DFT results

Q: What does PBEsol+SOC give for Nb substituting for U (10-fold site) in U3Al2Si3 [I4cm] (1 in 12) (remark: doubtful: the result may owe much to the strain of another method's geometry)?
A: The total spin moment ms of the cell is 2.215 μ_B and the maximum spin magnetic moment on a single atom is 1.140 μ_B.

Q: What does GFN1-xTB (tight binding) give for W4S6TeSe [Pm, #6] (remark: doubtful: it relaxed to a cell whose proportions differ from the given one's by over 8%)?
A: The hole effective mass mh* harmonically averaged over directions is 1.361 m_0, the Hill shear modulus is 44.66 GPa, the E_VRH is 110.3 GPa, the maximum phonon frequency at Γ (simulation cell) is 434.9 cm⁻¹ and the ν_VRH is 0.235.

Task: estimate the r2SCAN result for the (11-20) surface of BaRhO6I [P312] (10.5 Å film).
Answer: ⟨dNN⟩ 1.954 angstrom, film thickness t from the outermost nuclear positions 10.05 angstrom and min. internuclear distance 1.761 angstrom

Task: estimate the r²SCAN+D3(BJ)-ATM result for neutral antisite Nb on the Y sublattice in SnNbY [P4/nmm, #129] (24 atoms/cell).
Answer: electronic density of states near the Fermi level (within about 0.4 eV) 0.713 states/eV per atom